Computed values

MGGAC predicts that Fe₂CuCo₂NiCdGa (No. 25) (m/n superlattice, m = 1, n = 1) has an electronic density of states near the Fermi level (within about 0.4 eV) of 0.480 states/eV per atom, a spin polarization P close to the Fermi level of -37.03 % and a maximum local spin moment of 3.078 μ_B.
DFT-r2SCAN gives GeScBiS2Te2 (Imm2) (3 + 3 superlattice) an electronic density of states near the Fermi level (within about 0.4 eV) of 0.103 states/eV per atom.
DFT-r2SCAN gives CuCrTe₂ (No. 166) an electronic density of states near the Fermi level (within about 0.4 eV) of 0.144 states/eV per atom, a spin polarization P close to the Fermi level of 84.80 % and a maximum local spin moment of 3.276 μ_B.
SCAN predicts that ZrPd2Ga (P63/mmc) has an electronic density of states near the Fermi level (within about 0.4 eV) of 0.482 states/eV per atom.
DFT-r2SCAN predicts that LaCePt₈ (No. 129) (m/n superlattice, m = 2, n = 2) has an electronic density of states near the Fermi level (within about 0.4 eV) of 1.171 states/eV per atom.
DFT-PBEsol gives TlSnBi (No. 156) an electronic density of states near the Fermi level (within about 0.4 eV) of 0.499 states/eV per atom and a maximum zone-centre phonon frequency ω_max of the modelled cell of 85.90 cm⁻¹.
vdW-DF-cx predicts that Lu2NAs (R-3m) has an electronic density of states near the Fermi level (within about 0.4 eV) of 0.185 states/eV per atom.
DFT (LDA) gives Sc₄Co₃Ga (No. 123) an electronic density of states near the Fermi level (within about 0.4 eV) of 0.600 states/eV per atom and a maximum local spin moment of 0.000 μ_B.
DFT-r2SCAN predicts that YLuLa6O2 (P4/mmm) (1 + 1 superlattice) has an electronic density of states near the Fermi level (within about 0.4 eV) of 0.900 states/eV per atom.
DFT-PBEsol gives PdNiIn2Bi (P3m1) an electronic density of states near the Fermi level (within about 0.4 eV) of 0.488 states/eV per atom.
DFT-PBEsol gives Cr₂C (No. 140) an electronic density of states near the Fermi level (within about 0.4 eV) of 0.862 states/eV per atom.
DFT-r2SCAN gives PtAu₃ (No. 166) an electronic density of states near the Fermi level (within about 0.4 eV) of 0.369 states/eV per atom.
rVV10 gives Fe₃Pd₂Pt₂Ni (No. 107) (m/n superlattice, m = 1, n = 1) an electronic density of states near the Fermi level (within about 0.4 eV) of 0.905 states/eV per atom, a spin polarization P close to the Fermi level of -54.29 %, a maximum local spin moment of 3.168 μ_B, a MCA energy (positive for easy-axis anisotropy) of 0.372 meV per atom, an E_MCA/V (easy axis positive) of 4.235 MJ/m³ and an orbital contribution to the magnetic moment of the most magnetic element of 0.077 μ_B.
DFT-PBEsol gives V₂GaC MAX phase an electronic density of states near the Fermi level (within about 0.4 eV) of 0.563 states/eV per atom.
r2SCAN+SOC gives Ta5Cu (P4/mmm) an electronic density of states near the Fermi level (within about 0.4 eV) of 1.007 states/eV per atom.
r2SCAN+SOC predicts that Ba₄GeP (No. 123) has an electronic density of states near the Fermi level (within about 0.4 eV) of 0.524 states/eV per atom.
DFT-PBEsol gives Ca₄Pt₄ZnCd (No. 59) (m/n superlattice, m = 2, n = 2) an electronic density of states near the Fermi level (within about 0.4 eV) of 0.394 states/eV per atom.
DFT-r2SCAN predicts that VGeO₂ (No. 166) has an electronic density of states near the Fermi level (within about 0.4 eV) of 0.491 states/eV per atom, a spin polarization P close to the Fermi level of 80.23 % and a maximum local spin moment of 1.737 μ_B.
r2SCAN+rVV10 predicts that Au₃PdIn (No. 156) has an electronic density of states near the Fermi level (within about 0.4 eV) of 0.330 states/eV per atom.
DFT-PBEsol predicts that Hf2TiN (Cmmm) has an electronic density of states near the Fermi level (within about 0.4 eV) of 0.609 states/eV per atom.
MS2 predicts that Ni₆SnSb (No. 225) (m/n superlattice, m = 1, n = 1) has an electronic density of states near the Fermi level (within about 0.4 eV) of 0.690 states/eV per atom.
DFT-r2SCAN predicts that Cr3Au (Pm-3n) has an electronic density of states near the Fermi level (within about 0.4 eV) of 1.078 states/eV per atom.
DFT (LDA) gives HgZn₂SeTe₂ (No. 21) an electronic density of states near the Fermi level (within about 0.4 eV) of 0.056 states/eV per atom.
DFT-r2SCAN gives YZrCoNiAl (No. 25) (m/n superlattice, m = 1, n = 1) an electronic density of states near the Fermi level (within about 0.4 eV) of 0.878 states/eV per atom.